crystal & space group & case & functional & remark & surface energy per unit area [J m-2] \\
\hline
Y$_2$CF$_2$ & No. 164 & (11-20) surface, 9.1 Å thick film & r2SCAN+D3(BJ) & - & 1.8 \\
tetragonal YNbO4 & I41/a & (001) surface, 8.2 Å film & MACE-MPA-0 (machine-learned potential) & - & 0.7 \\
ordered Ta$_{0.5}$Nb$_{0.5}$W$_3$ & No. 44 & (010) surface, 9.0 Å thick film & HSE06 & doubtful: it includes the strain energy of another functional's geometry & 3.5 \\
SrGa5 & P6/mmm & (11-20) surface, 4.6 Å film & r2SCAN+SOC & doubtful: it includes the strain energy of another functional's geometry & 0.6 \\
CaRhSn$_2$ & No. 63 & (001) surface, 3.7 Å thick film & HSE06 & doubtful: it includes the strain energy of another functional's geometry & 1.1 \\
ordered Cd$_{0.75}$Zn$_{0.25}$S$_{0.5}$Se$_{0.5}$ & No. 38 & (010) surface, 5.3 Å thick film & HSE06 & doubtful: it includes the strain energy of another functional's geometry & 0.4 \\
Sn$_2$Te$_5$ & No. 12 & (010) surface, 8.6 Å thick film & WC & doubtful: it includes the strain energy of another functional's geometry & 0.4 \\
Na$_4$AgI$_5$ & No. 166 & (11-20) surface, 4.5 Å thick film & LDA & doubtful: it includes the strain energy of another functional's geometry & 0.3 \\
TiNbCN & No. 109 & (110) surface, 7.7 Å thick film & PBEsol & - & 3.3 \\
Rb2MgCdF6 & Fm-3m & (110) surface, 9.0 Å film & BLYP+D3(BJ) & doubtful: it includes the strain energy of another functional's geometry & 1.2 \\
PdAuSn & I4mm & (110) surface, 7.5 Å film & HSE06 & doubtful: it includes the strain energy of another functional's geometry & 0.6 \\
WMo3C4 & Pmn21 & (100) surface, 4.3 Å film & HSE06 & doubtful: it includes the strain energy of another functional's geometry & 3.9 \\
Ti3Ir & Fm-3m & (110) surface, 11.0 Å film & PBEsol & - & 2.2 \\
AuPb$_3$ & No. 121 & (101) surface, 8.0 Å thick film & r2SCAN & doubtful: it includes the strain energy of another functional's geometry & 0.4 \\
ScPd$_5$Ag$_2$ & No. 139 & (100) surface, 6.0 Å thick film & PBEsol & - & 1.7 \\
Pt$_2$Al$_3$ & No. 164 & (11-20) surface, 6.3 Å thick film & r2SCAN & - & 1.6 \\
Ba$_4$Ag$_2$N & No. 11 & (010) surface, 7.7 Å thick film & HSE06 & doubtful: it includes the strain energy of another functional's geometry & 0.2 \\
WRhPt & Imm2 & (010) surface, 9.7 Å film & r2SCAN+SOC & doubtful: it includes the strain energy of another functional's geometry & 3.3 \\
SbGaS$_2$Te & No. 9 & (010) surface, 9.3 Å thick film & HSE06 & doubtful: it includes the strain energy of another functional's geometry & 0.0 \\
AgCu$_7$ & No. 123 & (110) surface, 3.7 Å thick film & r2SCAN+D3(BJ) & doubtful: it includes the strain energy of another functional's geometry & 2.0 \\
CsRbTlSb & No. 44 & (010) surface, 12.4 Å thick film & PBEsol & - & 0.2 \\
MgRhZn & No. 139 & (001) surface, 13.6 Å thick film & PET-OMat-S (machine-learned potential) & - & 0.7 \\
Sc$_3$Pd$_2$Cu & No. 164 & (10-10) surface, 8.0 Å thick film & r2SCAN & - & 1.5 \\
Sc$_4$FeGa & No. 15 & (110) surface, 12.5 Å thick film & mBEEF & doubtful: it includes the strain energy of another functional's geometry & 1.1 \\